{"compound": "rhombohedral BaTiO3", "space_group": "R3m", "system": "zinc substituting for titanium", "method": "DD-RSH-CAM", "nearest-neighbour Zn–O distance, charge state -2 [angstrom]": 2.11, "off-center distance of the Zn dopant, charge state -2 [angstrom]": 0.07}
{"compound": "B-Nb2O5", "system": "zinc substituting for niobium", "method": "DFT-HSE06", "nearest-neighbour Zn–O distance, charge state 0 [angstrom]": 1.96, "off-center distance of the Zn dopant, charge state 0 [angstrom]": 0.50, "nearest-neighbour Zn–O distance, charge state -3 [angstrom]": 1.97, "off-center distance of the Zn dopant, charge state -3 [angstrom]": 0.07}